Calculated properties

N_O defect in a-In-Zn-O (In/Zn = 1/2) / DD-PBE0 (remark: a learned potential made the glass; not checked against measurements, and a related check on crystals missed; a single hole may be bound too weakly) / standard deviation of the ε(+1/0) transition level across defect sites: 0.41 eV / standard deviation of ε(+1/0) − E_VBM across sites: 0.42 eV
the reaction HCOOH* → COOH* + H* on Rh(111) precovered with 1.3 acac per nm², 1.57 nm² cell, acac: acetylacetonate / harmonic transition-state theory on rev-vdW-DF2 (remark: this method missed its lab check on clean surfaces' barriers; any barrier to entering the layer is left out) / log₁₀ of the reaction probability per gas-surface collision at 300 °C, without blocking by the layer: -0.7